First-principles data

According to LDA, a two-dimensional crystal of In3Al2GaS3Se3 (remark: doubtful: the cell and its end members may not have kept one structure) has an alloy formation energy referenced to the corresponding InGaSSe and InAlSSe sheets of -1.969 meV per atom.